DFT results

| crystal | system | method | remark | polar displacement at the film center normalized to the bulk value (along the bulk polar direction) [%] | magnitude of the cation off-centring relative to the anions, parallel to the surface, at the centre of the film [Å] | magnitude of the out-of-plane cation–anion polar displacement at the film center [Å] |
|---|---|---|---|---|---|---|
| freestanding polar orthorhombic (Pmn2_1) HfO2 (110) slab with 5 cation layers | indexed on a 3.4 × 5.1 × 3.8 Å cell, at +3% biaxial strain, bare | r2SCAN+rVV10 | not checked against measurements | 102 | 0.345 | 0.000 |